Calculated properties

MgNbO3 (Pm-3m) by DFT-PBEsol -> formation energy from the elements -2.3 eV per atom
AuCu3-type In3Sc, +2% (001) biaxial strain, out-of-plane dimension fixed by DFT-PBEsol -> mean NN distance 3.179 angstrom, minimum first-shell distance around In 3.179 angstrom, maximum first-shell bond length around indium 3.210 angstrom